DFT results

We ran DFT-r2SCAN on tetragonal silver gallium sulfide and found that its Allen–Dynes log-average phonon frequency (0.1 holes/atom, r2SCAN) is 11.8 meV.